First-principles data

formula; space group; method; result
orthorhombic AlPbCsSe3; Cmcm; r2SCAN+rVV10; "minimum aluminum–selenium bond distance d_min 2.35 Å; minimum lead–selenium bond distance d_min 3.03 Å; minimum cesium–selenium bond distance d_min 3.66 Å"
LiCaBrCl2; P21/m; r2SCAN+rVV10; "minimum lithium–chlorine bond distance d_min 2.36 Å; minimum lithium–bromine bond distance d_min 2.51 Å; minimum calcium–chlorine bond distance d_min 2.74 Å"
cubic Al6WGe; Pm-3; r²SCAN; "dNN(Al–Al) 2.44 Å; minimum tungsten–aluminum bond distance d_min 2.78 Å; minimum aluminum–germanium bond distance d_min 2.81 Å"
Pd14PtTe; Amm2; r²SCAN; "dNN(Pd–Pd) 2.77 Å; minimum palladium–tellurium bond distance d_min 2.77 Å; minimum palladium–platinum bond distance d_min 2.78 Å"
monoclinic ScCoTlF6; C2/m; r2SCAN+U; "minimum cobalt–fluorine bond distance d_min 1.98 Å; minimum scandium–fluorine bond distance d_min 2.00 Å; minimum thallium–fluorine bond distance d_min 2.51 Å"
trigonal BiSn2Rb2Sb; P3m1; r2SCAN+rVV10; "minimum tin–antimony bond distance d_min 2.93 Å; minimum tin–bismuth bond distance d_min 2.97 Å; minimum rubidium–antimony bond distance d_min 3.66 Å; minimum rubidium–bismuth bond distance d_min 3.69 Å"
trigonal In2Ti4BN; P-3m1; r²SCAN; "minimum titanium–nitrogen bond distance d_min 2.11 Å; minimum titanium–boron bond distance d_min 2.17 Å; minimum titanium–indium bond distance d_min 3.01 Å"
Sr2IO5; C2; r²SCAN; "minimum iodine–oxygen bond distance d_min 1.83 Å; minimum strontium–oxygen bond distance d_min 2.43 Å"
hexagonal V4C3S; P6_3/mmc; r²SCAN; "minimum vanadium–carbon bond distance d_min 2.03 Å; minimum vanadium–sulfur bond distance d_min 2.44 Å"
monoclinic Mn3CaP2; C2/m; r²SCAN; "minimum manganese–phosphorus bond distance d_min 2.35 Å; minimum calcium–phosphorus bond distance d_min 2.93 Å"
tetragonal Y2Ge2Bi; P4/mbm; r²SCAN; "dNN(Ge–Ge) 2.51 Å; minimum yttrium–germanium bond distance d_min 3.03 Å; minimum germanium–bismuth bond distance d_min 3.09 Å"
triclinic V6InSe8; P-1; r²SCAN; "minimum vanadium–selenium bond distance d_min 2.50 Å; minimum indium–selenium bond distance d_min 3.30 Å"
cubic NbTi3N; Pm-3m; r²SCAN; "minimum titanium–nitrogen bond distance d_min 2.08 Å; minimum titanium–niobium bond distance d_min 2.95 Å"
Rb3NpO4(OH)2·3H2O; C2/c; r²SCAN; "minimum oxygen–hydrogen bond distance d_min 0.97 Å; minimum neptunium–oxygen bond distance d_min 1.87 Å; minimum rubidium–oxygen bond distance d_min 2.90 Å"
orthorhombic Ga8Sr3; Immm; r²SCAN; "dNN(Ga–Ga) 2.48 Å; minimum strontium–gallium bond distance d_min 3.36 Å"
orthorhombic Ga3AgY2; Fmmm; r²SCAN; "dNN(Ga–Ga) 2.50 Å; minimum silver–gallium bond distance d_min 2.57 Å; minimum yttrium–silver bond distance d_min 3.14 Å; minimum yttrium–gallium bond distance d_min 3.14 Å"
cubic Fe4ThSb12; Im-3; r²SCAN; "minimum iron–antimony bond distance d_min 2.53 Å; minimum thorium–antimony bond distance d_min 3.39 Å"
tetragonal Ga2Ag2Y; I4/mmm; r²SCAN; "dNN(Ga–Ga) 2.39 Å; minimum silver–gallium bond distance d_min 2.60 Å; minimum yttrium–gallium bond distance d_min 3.24 Å"
orthorhombic La5Si2Te2; Cmce; r2SCAN+rVV10; "dNN(Si–Si) 2.55 Å; minimum lanthanum–silicon bond distance d_min 3.15 Å; minimum lanthanum–tellurium bond distance d_min 3.30 Å"
monoclinic CeSr3Na2S6; C2/m; r2SCAN+rVV10; "minimum cerium–sulfur bond distance d_min 2.75 Å; minimum sodium–sulfur bond distance d_min 2.93 Å; minimum strontium–sulfur bond distance d_min 2.93 Å"
monoclinic Pt2Rh5Co2; C2/m; r²SCAN; "minimum cobalt–rhodium bond distance d_min 2.62 Å; dNN(Pt–Pt) 2.64 Å; dNN(Rh–Rh) 2.65 Å"
CaAu4Zn; Cmcm; r²SCAN; "minimum gold–zinc bond distance d_min 2.54 Å; dNN(Au–Au) 2.79 Å; minimum calcium–gold bond distance d_min 3.01 Å"
AcHfIrO6; P312; r²SCAN; "minimum iridium–oxygen bond distance d_min 1.98 Å; minimum hafnium–oxygen bond distance d_min 2.08 Å; minimum actinium–oxygen bond distance d_min 2.53 Å"
cubic InNbZr6; Pm-3; r²SCAN; "dNN(Zr–Zr) 2.79 Å; minimum zirconium–niobium bond distance d_min 3.14 Å; minimum zirconium–indium bond distance d_min 3.15 Å"
monoclinic SnGa2Ba2; C2/m; r²SCAN; "dNN(Ga–Ga) 2.43 Å; minimum gallium–tin bond distance d_min 2.74 Å; minimum barium–gallium bond distance d_min 3.41 Å; minimum barium–tin bond distance d_min 3.58 Å"
hexagonal InTiHfC; P-6m2; r²SCAN; "minimum titanium–carbon bond distance d_min 2.15 Å; minimum hafnium–carbon bond distance d_min 2.24 Å; minimum titanium–indium bond distance d_min 3.04 Å; minimum hafnium–indium bond distance d_min 3.13 Å"
tetragonal Ga2CuPtCa; I-4m2; r²SCAN; "minimum copper–gallium bond distance d_min 2.47 Å; minimum platinum–gallium bond distance d_min 2.47 Å; minimum calcium–gallium bond distance d_min 3.23 Å"
rhombohedral FeY7Cl12; R-3; r2SCAN+rVV10; "minimum yttrium–iron bond distance d_min 2.55 Å; minimum yttrium–chlorine bond distance d_min 2.66 Å"
BaPd5Bi2; Immm; r²SCAN; "minimum palladium–bismuth bond distance d_min 2.70 Å; dNN(Pd–Pd) 2.72 Å; minimum barium–palladium bond distance d_min 3.42 Å"
V6ZnAl; Amm2; r²SCAN; "dNN(V–V) 2.57 Å; minimum vanadium–aluminum bond distance d_min 2.61 Å; minimum vanadium–zinc bond distance d_min 2.62 Å"
hexagonal Sn2Sc6Si; P-62m; r²SCAN; "minimum scandium–silicon bond distance d_min 2.74 Å; minimum scandium–tin bond distance d_min 2.95 Å"
hexagonal AuYbAs; P6_3/mmc; r²SCAN; "minimum gold–arsenic bond distance d_min 2.55 Å; minimum ytterbium–gold bond distance d_min 3.20 Å"